DFT results

We ran HSE on the As_S defect (site 1 of 3) in ZnS (space group No. 160) (1/12 substitution) (remark: doubtful) and found that its total spin magnetic moment of the cell is 0.000 μ_B and its largest local magnetic moment (spin contribution) is 0.000 μ_B.
When the Cl_S defect in CrNaS2 (space group No. 166) (-3% biaxial strain in the (0001) plane, 1/14 doping) is calculated with r2SCAN+rVV10, the total spin magnetic moment of the cell is 22 μ_B and the largest local magnetic moment (spin contribution) is 3.175 μ_B.
We ran GGA-PBEsol on the Va_O^0 defect (site 2 of 4) in Ti2SrBaO6 (space group No. 99) (cell size N_atoms = 30) (remark: doubtful: the moment doesn't fit the electron count, so bands are partly filled on this k-mesh) and found that its total spin magnetic moment of the cell is 1.068 μ_B and its largest local magnetic moment (spin contribution) is 0.117 μ_B.
We ran rSCAN on a neutral P vacancy in Ga4As3P (space group P-43m) (32-atom cell) (remark: doubtful) and found that its total spin magnetic moment of the cell is 0.333 μ_B and its largest local magnetic moment (spin contribution) is 0.022 μ_B.
We ran TPSS on P substituting for S (site 2 of 4) in Zn5S4Te (space group Cm) (1 in 12) (remark: doubtful) and found that its total spin magnetic moment of the cell is 0.203 μ_B and its largest local magnetic moment (spin contribution) is 0.037 μ_B.
When the Ti_Bi defect in BiAgCs2Cl6 double perovskite (1/4 substitution) is calculated with GGA-PBE, the total spin magnetic moment of the cell is 0.998 μ_B and the largest local magnetic moment (spin contribution) is 0.883 μ_B.
We ran WC on a neutral O vacancy (next to 2 Ta) in Ba3NiTa2O9 (space group P-3m1) (30-atom cell) (remark: doubtful: the moment doesn't fit the electron count, so bands are partly filled on this k-mesh) and found that its total spin magnetic moment of the cell is 3.449 μ_B and its largest local magnetic moment (spin contribution) is 1.442 μ_B.
We ran LDA on a neutral Y vacancy in YSc2InN4 (space group I4/mmm) (32-atom cell) (remark: doubtful: the moment doesn't fit the electron count, so bands are partly filled on this k-mesh) and found that its total spin magnetic moment of the cell is 1.317 μ_B and its largest local magnetic moment (spin contribution) is 0.205 μ_B.
When a neutral Si vacancy (site 2 of 2) in HfZrSi2O8 (space group I-4) (24-atom cell) is calculated with GGA-PBEsol, the total spin magnetic moment of the cell is 4 μ_B and the largest local magnetic moment (spin contribution) is 0.645 μ_B.
When the Cd_In defect in AlGaInP3 (space group No. 156) (1/4 substitution) is calculated with r2SCAN+D3(BJ) (remark: doubtful: the moment doesn't fit the electron count, so bands are partly filled on this k-mesh), the total spin magnetic moment of the cell is 0.556 μ_B and the largest local magnetic moment (spin contribution) is 0.064 μ_B.
When the P_O defect (5-fold site) in ZrGeO4 (space group No. 22) (doped with 5% phosphorus, biaxially strained by +1.5% in the ordered crystal's own (110) plane) is calculated with LDA, the total spin magnetic moment of the cell is 1 μ_B and the largest local magnetic moment (spin contribution) is 0.095 μ_B.
We ran GGA-PBEsol on the Va_Ta^0 defect in NbTaLi2O6 (space group No. 146) (cell size N_atoms = 40) and found that its total spin magnetic moment of the cell is 5 μ_B and its largest local magnetic moment (spin contribution) is 0.790 μ_B.